Computed values

[HSE06 hybrid DFT] wurtzite ZnO, Cu dopant on a Zn site adjacent to a Mg dopant on a Zn site, charge +1, spin 1, about C1 symmetry, nucleus: Zn with 4 O at 1.95 to 2.04 Å, 3.31 Å from the atom with the most spin (remark: the isotropic part lacks core polarization): a_iso(⁶⁷Zn) = -3.79 MHz, axial component (A∥ − A_iso)/2 of the ⁶⁷Zn hyperfine tensor = -0.39 MHz